DD-RSH-CAM with spin-orbit coupling gives zinc-blende CdS a calculated electronic band gap of 2.7 eV. Experiment gives CdS (F-43m) a band gap of 2.42 eV (sphalerite, 298 K). r²SCANh predicts that PdNiCuO4 (space group Imma) has a calculated electronic band gap of 0.8 eV.